When Ag substituting for Ta in D022 tantalum trialuminide (1 in 9) is calculated with r²SCAN, the density of electronic states g(E) within roughly 0.4 eV on either side of the Fermi level is 0.207 states/eV per atom.
We ran r2SCAN+SOC on Li substituting for Au in NbAu<sub>2</sub> (space group Cmcm) (1 in 24) and found that its density of electronic states g(E) within roughly 0.4 eV on either side of the Fermi level is 0.556 states/eV per atom.
We ran HSEsol on a neutral Ti vacancy defect (4-fold site) in Ti<sub>4</sub>N<sub>3</sub> (space group Cmmm) (28-atom cell) and found that its density of electronic states g(E) within roughly 0.4 eV on either side of the Fermi level is 0.293 states/eV per atom.
We ran optPBE-vdW on a neutral Al vacancy defect in BaZnAlSi<sub>2</sub> (space group I-4m2) (25-atom cell) and found that its density of electronic states g(E) within roughly 0.4 eV on either side of the Fermi level is 0.319 states/eV per atom.
We ran LDA on a neutral Co-on-Sn antisite in MnCo<sub>2</sub>Sn (space group P4/mmm) (32-atom cell) and found that its density of electronic states g(E) within roughly 0.4 eV on either side of the Fermi level is 0.749 states/eV per atom, its near-E<sub>F</sub> spin polarization is 2.64 %, its net spin magnetic moment per cell is 43.82 μ_B and its largest single-site spin moment (m<sub>max</sub>) is 3.133 μ_B.
We ran HLE17 on a neutral Ga vacancy defect (3-fold site) in Ba<sub>6</sub>Ga<sub>5</sub>N (space group R-3c) (24-atom cell) and found that its density of electronic states g(E) within roughly 0.4 eV on either side of the Fermi level is 0.548 states/eV per atom.
When Ti<sub>3</sub>TaGa<sub>2</sub>C<sub>2</sub> (space group P3m1) is calculated with HSE, the density of electronic states g(E) within roughly 0.4 eV on either side of the Fermi level is 0.257 states/eV per atom.
When TaMnFe<sub>2</sub>Co<sub>4</sub>As<sub>4</sub> (space group Pm) is calculated with r²SCAN, the density of electronic states g(E) within roughly 0.4 eV on either side of the Fermi level is 0.512 states/eV per atom, the near-E<sub>F</sub> spin polarization is -9.73 %, the largest single-site spin moment (m<sub>max</sub>) is 3.715 μ_B and the formation energy referenced to the Pmc21 phases of MnFeCo<sub>2</sub>As<sub>2</sub> and TaFeCo<sub>2</sub>As<sub>2</sub> is 1.858 meV atom⁻¹.
When WAu19Sn4 (space group R3) is calculated with r2SCAN+D3(BJ)-ATM+SOC, the density of electronic states g(E) within roughly 0.4 eV on either side of the Fermi level is 0.359 states/eV per atom.
We ran BEEF-vdW on Hg substituting for Al (6-fold site) in Nb<sub>6</sub>Al<sub>7</sub> (space group R-3m) (1 in 28) and found that its density of electronic states g(E) within roughly 0.4 eV on either side of the Fermi level is 0.589 states/eV per atom.
We ran GGA-PBEsol on a neutral In-on-Mn antisite in MnIn2GeO6 (space group R3) (40-atom cell) (remark: doubtful: the moment doesn't fit the electron count, so bands are partly filled on this k-mesh) and found that its density of electronic states g(E) within roughly 0.4 eV on either side of the Fermi level is 0.039 states/eV per atom, its near-E<sub>F</sub> spin polarization is -10.98 %, its net spin magnetic moment per cell is 14.94 μ_B and its largest single-site spin moment (m<sub>max</sub>) is 4.132 μ_B.
We ran r2SCAN+rVV10 on Bi substituting for Nb (site 1 of 2) in Nb2WMoSe8 (space group P3m1) (1 in 8) and found that its density of electronic states g(E) within roughly 0.4 eV on either side of the Fermi level is 0.308 states/eV per atom.
We ran HSE on Ta substituting for Mo (8-fold site) in Nb<sub>3</sub>WMo<sub>4</sub> (space group P4/mmm) (25% Ta) and found that its density of electronic states g(E) within roughly 0.4 eV on either side of the Fermi level is 0.606 states/eV per atom.
We ran HSE on a neutral Y vacancy defect in YNi<sub>5</sub>B<sub>2</sub> (space group Immm) (32-atom cell) and found that its density of electronic states g(E) within roughly 0.4 eV on either side of the Fermi level is 0.331 states/eV per atom.
When a neutral Zr-on-In antisite in Zr<sub>3</sub>InCN (space group P-3m1) (36-atom cell) is calculated with r2SCAN+D3(BJ)-ATM, the density of electronic states g(E) within roughly 0.4 eV on either side of the Fermi level is 0.410 states/eV per atom.
We ran GGA-PBEsol on BaAuAl<sub>6</sub> (space group P4/mmm) and found that its density of electronic states g(E) within roughly 0.4 eV on either side of the Fermi level is 0.258 states/eV per atom.